First-principles data

[LDA] HfTi₃S₄O₄ (#65): atomic volume = 14.2 Å³ per atom